Computed values

According to r2SCAN+rVV10, Sn5Te6 (space group R-3m) has a Sn 5s projected DOS at the Fermi level (states/eV per Sn atom) of 0.22, a Sn 5p projected DOS at the Fermi level (states/eV per Sn atom) of 0.12, a Te 5s projected DOS at the Fermi level (states/eV per Te atom) of 0.013 and a Te 5p projected DOS at the Fermi level (states/eV per Te atom) of 0.46.

According to r2SCAN, CaP5 (space group P21/m) has a Ca 3d projected DOS at the Fermi level (states/eV per Ca atom) of 0.12 and a P 3p projected DOS at the Fermi level (states/eV per P atom) of 0.28.

According to r2SCAN, Sc3Ni2Ga9 (space group Immm) has a Sc 3d projected DOS at the Fermi level (states/eV per Sc atom) of 0.73, a Ni 3d projected DOS at the Fermi level (states/eV per Ni atom) of 0.35, a Ga 4s projected DOS at the Fermi level (states/eV per Ga atom) of 0.033 and a Ga 4p projected DOS at the Fermi level (states/eV per Ga atom) of 0.15.

At the r2SCAN+U+rVV10 level, KCuSbI6 (space group C2) shows a Cu 3d projected DOS at the Fermi level (states/eV per Cu atom) of 0.21, a Sb 5s projected DOS at the Fermi level (states/eV per Sb atom) of 0.38, a Sb 5p projected DOS at the Fermi level (states/eV per Sb atom) of 0.11 and an I 5p projected DOS at the Fermi level (states/eV per I atom) of 0.39.